DFT results

## cyclo[C(CC)CHCHC(CH2)CHCH] adsorbed on Ru(0001)
rev-vdW-DF2 results
nearest surface Ru distance from adsorbate C: 2.01 angstrom
d_max(C-C) within the adsorbate: 1.48 angstrom